HfZrO₄ in Pc, Mg–C complex (Mg(Hf)–C(O)), polar orthorhombic phase, Hf and Zr in alternate (001) planes, charge -1, spin 1/2, on the O site with 2 Hf and 1 Zr at a mean 2.11 Å, about C1 symmetry, nucleus: C with 1 O at 1.40 Å, 1 Hf at 2.21 Å, 2 Zr at 2.31 to 2.54 Å and 1 Mg at 2.33 Å, part of the defect and with the most spin by PBEsol on HSE06 geometries → isotropic HFCC for ¹³C 37.6 MHz, dipolar ¹³C hyperfine coupling constant T (A∥ = a_iso + 2T) 52.5 MHz, atomic spin population (Voronoi partitioning) 0.559 electrons
atomic fluorine incorporated interstitially just below the (0001)-oriented Ti surface, 1.9 F atoms/nm², most stable site 2.15 to 4.3 Å deep by RPBE on rescaled rev-vdW-DF2 geometries (remark: the same calculation in rev-vdW-DF2 missed its lab check on pure metals; magnetic, but relaxed without spin) → ΔE_abs = E(host + F) + ½ E(H₂, gas) − E(host) − E(HF, gas) -0.64 eV, energy relative to adsorbed F 1.95 eV
vacant O site with 2 N occupying 2 adjacent O sites, near the amorphous HfO₂/amorphous SiO₂ interface, 1.2 Å into the amorphous HfO2 from interface 1 by HISS (remark: one site in one model; a metastable level in HSE06; involves a charge at which two N have bonded as N2 or its anion; a nearby site is lower; a lower state of another sort isn't counted; the defect moves or rebonds away from this site; includes a wider rearrangement of the stack; an unsure charge correction; the same calculation in HSE06 missed its lab check) → ε(+4/+3) − E_VBM, a-HfO₂ 3.19 eV
2H-AlN, Zr–O complex (Zr(Al)–O(N)), charge 0, spin 1, about Cs symmetry, nucleus: Al with 4 N at 1.87 to 1.91 Å, 2.9 Å from the atom with the most spin, mean of 2 alike by r2SCAN on HSE06 geometries (remark: the ground state is unsure; the isotropic part lacks core polarization) → a_iso(²⁷Al) 6.75 MHz, ²⁷Al anisotropic hyperfine constant b (A∥ = a + 2b) 0.62 MHz
gas-phase reaction Mo(N(CH3)2)4 + C6H5OH → Mo(OC6H5)(N(CH3)2)3 + HN(CH3)2, second reactant: a molecular model of a phenolic hydroxyl; surface modeled: an oxidised carbon mask, or a resist by ωB97X-D3(BJ) → d(Mo–O) of the new bond in the first product 1.93 Å, Mayer bond order (MBO) of the newly formed Mo–O bond in the first product 0.78, Hirshfeld charge of Mo in the first product 0.67 e, newly formed H–N bond distance in product 2 1.01 Å, Mayer bond order (MBO) of the newly formed H–N bond in the second product 0.98
monoclinic HfO₂ in P2₁/c, Ta–Al complex (Ta(Hf)–Al(Hf)), charge -1, spin 1/2, about C1 symmetry, nucleus: Hf with 7 O at 2.05 to 2.29 Å, 3.24 Å from the atom with the most spin by HSE06 (remark: hardly checked against measurements for such a metal; the isotropic part lacks core polarization) → smallest-magnitude principal value of the ¹⁷⁷Hf hyperfine tensor -6.94 MHz, ¹⁷⁷Hf principal hyperfine coupling constant (middle by magnitude) -8.84 MHz, principal component of A(¹⁷⁷Hf) with the largest absolute value -10.5 MHz
AlCl₂F adspecies on the Al termination of Ni₂Al₃(101̄1) by rev-vdW-DF2 → shortest bond between an Al atom of the adsorbate and an Al atom of the surface 2.52 Å, d_min(Cl–Al), adsorbate Cl to surface Al 2.39 Å, d_min(F–Al), adsorbate F to surface Al 1.88 Å, r_max(Al–Cl), adsorbate-internal bonds 2.35 Å, intra-adsorbate Al–F bond length 1.86 Å
unpassivated (001) face of β-Mo₂N, ordered monolayer of the thiol C4H10S (R-SH → RS* + ½ H2, R = butyl), 3.69 molecules per nm², 2 per cell by rev-vdW-DF2 (remark: r2SCAN+rVV10's magnetism here may be an artefact) → number of gauche torsions along the tails, N_g 0 per cell, average number of bonds to the surface 4 per molecule, average length of the bonds between the molecule's sulfur and surface molybdenum 2.58 Å
bare β-Si3N4(10-10), C atom (bonded to 3 H and N; one of 2 alike) of intact adsorbed SiMe3(NMe2), coverage 0.76 per nm² by r2SCAN on r2SCAN+rVV10 geometries (remark: a bond of the surface opens) → ground-state q_Bader(C) 0.23 e, Bader charge of C with the core hole (hole charge included) -0.83 e, extra electrons in the adsorbate's Bader volumes with the core hole relative to the ground state (overestimate of charge transfer) 0.12
V_As close to the interface of Al₂O₃ and As-terminated GaAs(001), 6.5 Å into the GaAs from interface 1, the upper As-terminated (001) face of GaAs against Al2O3, at a site bonded to 4 Ga by r²SCAN (remark: one site in one model; not converged with the cell's size; the same calculation in HSE06 missed its lab check) → (+1/-1) charge transition level above the VBM of GaAs 0.44 eV
a-GeSe₂, one HF molecule, at one cell's lowest site, centred 2.66 Å from the nearest atom of the undisturbed glass, closest contact H to Se 2.13 Å, at rest by r2SCAN+rVV10 (remark: a learned potential made the glass) → highest harmonic eigenfrequency of the guest with the glass immobilised 3200 cm^-1, ω_harm of the guest (2nd highest mode, fixed host) 640 cm^-1, 3rd highest harmonic frequency from the guest-only partial Hessian 630 cm^-1, harmonic vibrational frequency of the guest's 4th highest mode with the glass atoms frozen 210 cm^-1, harmonic vibrational frequency of the guest's 5th highest mode with the glass atoms frozen 130 cm^-1, harmonic vibrational frequency of the guest's 6th highest mode with the glass atoms frozen 110 cm^-1
the reaction cyclo[C(CH)CHCHCHCH]* → CHCHCHCHCCH* on Ir(100) by harmonic transition-state theory on optB88-vdW//rev-vdW-DF2 (remark: the same calculation in rev-vdW-DF2 missed its lab check on barriers) → lg(k_fwd/s⁻¹) at 200 °C 4.7, lg(k_fwd/s⁻¹) at 300 °C 6.2, lg(k_fwd/s⁻¹) at 400 °C 7.3, log10(k_rev/s⁻¹) at 300 °C 3.0
amorphous In-Ga-Zn oxide (In:Ga:Zn = 2:1:3), Ga atom (bonded to 5 O; 3.47 Å from the defect) at interstitial H (charge +1; as a hydroxyl; nearest metals Zn at 2.3 Å, Zn at 2.5 Å, Zn at 2.5 Å, Zn at 2.6 Å and Ga at 2.8 Å) by r²SCAN (remark: not checked against measurements; a learned potential made the glass; without the cell's charged background, about 0.2 eV higher per unit of positive charge; with the core hole its sign may differ) → initial-state Ga 1s core-level shift (CLS) from the mean Ga binding energy in the defect-free film 0.28 eV, ΔE_B(Ga 1s, initial state) with respect to the same site in the defect-free cell 0.10 eV
Ir substituting for one Al atom in the outermost atomic layer of Al-terminated NiAl(100) by rev-vdW-DF2 (remark: this method missed its lab check on pure metals; the clean slab may be magnetic) → E_f(Ir_Al) with respect to solid Ir and Al 0.07 eV
aqueous-phase oxidation of Si(GeH₃)(OH)₂-GeH₃ (a cluster representing SiGe) at the Si-Ge bond by the HO₂⁻ ion, 6 further explicit waters, etchant at 1 mol/L, multistep oxidation by PBE0-D3(BJ)/SMD//B3LYP-D4 (remark: this method missed its lab check; ωB97M-V's barriers for Ge and SiGe are far above those from measured etch rates) → overall free-energy barrier ΔG‡ (25 °C, largest climb from the reactants or any earlier minimum) 47.5 kJ mol⁻¹, per-bond log10 TST rate (rate in s⁻¹) for 1 M etchant at T = 25 °C 4.5
monoclinic ZrO₂, substitutional Fe impurity at the Zr site, net spin 5 μB at charge -1 and 4 μB at charge -2 by HISS → configuration-coordinate difference ΔQ between the q = -1 and q = -2 equilibrium geometries 1.59 amu^½ Å, largest atomic displacement between the -1 and -2 charge states 0.17 Å
gaseous AsBr, name: arsenic monobromide by G0W0@ωB97X-D3(BJ)//ωB97X-D3(BJ) (remark: not checked against measurements) → vertical ionization energy from occupied level 7 (counted from the HOMO, degenerate levels as one) 24.7 eV
surface of dried amorphous SiO₂, with exposed Si atoms under strain and 1.4 free OH per square nanometre, C atom (bonded to 3 H and N; one of 6 alike) of intact adsorbed ZrCp(NMe2)3, coverage 0.69 per nm² by r2SCAN on r2SCAN+rVV10 geometries (remark: one small patch, and a learned potential made the glass; the surface is metastable, as it has a lower form; partly dissociated, with a bond stretched by over 18%; at best metastable, as a reacted form is lower) → ground-state q_Bader(C) 0.33 e, Bader charge of C with the core hole (hole charge included) -0.77 e, extra electrons in the adsorbate's Bader volumes with the core hole relative to the ground state (overestimate of charge transfer) 0.10, spread of initial-state C 1s binding-energy shifts over like sites (maximum minus minimum) 0.59 eV
a-InGaZnO (In:Ga:Zn = 1:4:1), defect-free, quenched sample 3 by HSE06 ΔSCF on r2SCAN geometries (remark: such values missed their lab check; a learned potential made the glass) → change in the average core-level separation E_b(O 1s) − E_b(In 3d) compared with the In₂O₃ crystal 0.18 eV, change in the mean core-level separation E_b(O 1s) − E_b(Ga 2p) compared with the β-Ga₂O₃ crystal -0.14 eV, change in the average core-level separation E_b(O 1s) − E_b(Zn 2p) compared with the ZnO crystal -0.18 eV
protolytic elimination of HF from GaF₃ + HBr to form GaBrF₂ in the gas phase by r2SCAN-D4//ωB97X-D3(BJ) → ΔH_r(T = 298 K) -42.9 kJ mol⁻¹
cathodic half-reaction [WO₂Cl₂(OH)(H₂O)]⁻ + H⁺ + e⁻ → [WOCl₂(OH)₂(H₂O)]⁻ in aqueous medium by PBE0-D3(BJ)/SMD//B3LYP-D4 with no outer waters (remark: the same calculation in ωB97M-V/SMD missed its lab check; the method's mean absolute error on like measurements is 0.38 V) → E°_red (vs. SHE) -0.19 V
amorphous indium-zinc oxide (1:5 In:Zn), O atom (bonded to 4 Zn; 2.97 Å from the defect) at an O vacancy holding two H (charge +2; as one H on metal and a hydroxyl; the missing O was bonded to 2 In and 2 Zn; nearest metals Zn at 1.8 Å, In at 2.4 Å, In at 2.4 Å, Zn at 2.8 Å and Zn at 3.6 Å) by HSE06 on r2SCAN geometries (remark: such values missed their lab check; a learned potential made the glass) → C_Q (e²qQ/h) of ¹⁷O 1.87 MHz
an In dangling bond (backed by two As and two O) with added H near the interface of Al2O3 on In-terminated InAs(001), 1.0 Å into the InAs from interface 1, the upper cation-terminated (001) face of InAs against Al2O3 by HSE06 (remark: one site in one model; a lower structure may be missing; not checked against measurements) → binding energy relative to an isolated H atom with the Fermi level at the conduction band minimum of InAs (positive = bound) 0.61 eV
Ge(100)-(2×1), with one H on each dimer atom, etch step (*Ge)2(*GeH)Ge• + C2F6(g) → (*Ge)2(*GeH)GeF + CF3(CF2)(g) (the dangling bond taking F from C2F6), 1.28 nm² cell by r2SCAN+rVV10 → dipole change Δμ per cell along the outward surface normal (TS minus starting surface) 0.00 e Å, Hirshfeld charge on the reacting Ge atom at the transition state 0.10 e, Hirshfeld charge on the reacting F atom at the transition state -0.19 e, Hirshfeld charge on the reacting C atom at the transition state 0.22 e, outward dipole difference per cell, μ_final − μ_initial, between the surfaces after and before the step, with any gaseous product desorbed -0.20 e Å
hydroxyl-terminated α-Al₂O₃(0001) (15.3 μ-OH/nm²), band of the O-H stretch of hydrogen-bonded OH bonded to two Al and Ru (the lower in wavenumber of 2 such; one mode per cell) at the reacting site after the step O-H* + RuCp2 → O-Ru(C5H5)* + CpH, 1.4 nm² cell by r2SCAN+rVV10 (remark: the product may have lower forms) → average length of the bonds undergoing the stretching vibration 0.978 Å, bond-projected interatomic force constant in Cartesian coordinates 41.9 eV/Å², hydrogen-bonding distance r(H···O) 2.04 Å
amorphous gallium-zinc oxide (1:1 Ga:Zn), O atom (bonded to 2 Ga and 1 Zn; 3.84 Å from the defect) at an O vacancy (charge 0; the missing O was bonded to 2 Ga and 1 Zn; nearest metals Ga at 1.2 Å, Ga at 1.6 Å, Zn at 2.1 Å, Zn at 2.8 Å and Ga at 3.2 Å) by r²SCAN (remark: not checked against measurements; a learned potential made the glass; with the core hole its sign may differ) → initial-state O 1s core-level shift (CLS) from the mean O binding energy in the defect-free film -0.21 eV, ΔE_B(O 1s, initial state) with respect to the same site in the defect-free cell -0.05 eV
distorted cubic TaN(100) without adsorbates, N atom (bonded to 2 C and W, and to Ta of the surface; one of 2 alike) of intact adsorbed W(NtBu)2(NMe2)2, coverage 0.65 per nm² by r2SCAN+rVV10 (remark: the thin slab distorts; the surface is metastable, as it has a lower form; at best metastable, as a reacted form is lower; a bond of the surface opens) → shortest N–C bond length 1.46 Å, largest bonded N–C distance 1.47 Å, length of the N–W bond 2.23 Å, d(N–Ta_surf) 2.20 Å, height above the topmost non-hydrogen atom of the adsorbate-free surface 1.8 Å
InGaAs2, recoiling In atom, CuAu-ordered zinc blende structure, bonded to 4 As, 144-atom cell at 0 K, kicked about 3° off [111], 2° from pointing at a bonded neighbour, on a line that passes 0.1 Å from the As atom 2.6 Å ahead, one trajectory after a recoil of 10.9 eV by r2SCAN molecular dynamics → primary knock-on atom (PKA) kinetic energy E_k at a simulation time of 75.88 fs 0.02 eV, primary knock-on atom (PKA) kinetic energy E_k at a simulation time of 114.81 fs 0.03 eV, primary knock-on atom (PKA) kinetic energy E_k at a simulation time of 167.12 fs 0.18 eV, primary knock-on atom (PKA) kinetic energy E_k at a simulation time of 249.62 fs 0.00 eV, primary knock-on atom (PKA) kinetic energy E_k at a simulation time of 377.12 fs 0.09 eV, primary knock-on atom (PKA) kinetic energy E_k at a simulation time of 557.12 fs 0.30 eV
gaseous Ti(SiH3)(NMe2)3⁻, doublet, anion of: tris(dimethylamido)(silyl)titanium by ωB97X-D3(BJ) → largest ∠N–Ti–Si 109 deg
the reaction Rh(acac)* + H* → Rh* + Hacac* on Rh(100), Hacac: acetylacetone (enol), acac: acetylacetonate by optB88-vdW//rev-vdW-DF2 (remark: the same calculation in rev-vdW-DF2 missed its lab check) → energy barrier measured from the isolated adsorbed reactants 1.13 eV
tetragonal Hf₀.₅Zr₀.₅O₂:Sr,Nb (P42/nmc, 6.25% Sr and 12.5% Nb relative to all cations), stress-free, one quasi-random Hf13Zr13Nb4Sr2O64 cell by r²SCAN (remark: the same calculation in r2SCAN+rVV10 missed its lab check; the tetragonal cell is distorted, and is tetragonal only on average) → energy above the polar orthorhombic phase (Pca2_1) 4.6 meV per formula unit
Pt(111) (clean surface), ordered monolayer of the phosphonic acid C4H11O3P (R-PO(OH)2 → RPO3H* + ½ H2, R = butyl), 4.28 molecules per nm², 2 per cell by BEEF-vdW on rev-vdW-DF2 geometries (remark: not checked against measurements) → average reaction energy per adsorbate (uncoated surface and gas as reference, negative = favourable) -0.50 eV, Φ_bare 5.92 eV